Calculated properties

Sr2LaAl2O7 in I4/mmm
functional: r2SCAN
n(O 2p) per atom summed over filled states: 5.1
centroid of the occupied O 2p PDOS (EF = 0): -1.89 eV

K2NdPmS4 in P2/m
functional: r²SCAN+rVV10
mh* along b: 0.67 m_e
effective mass of holes in the a direction: 0.68 m_e
effective hole mass along the ab-plane normal: 3.2 m_e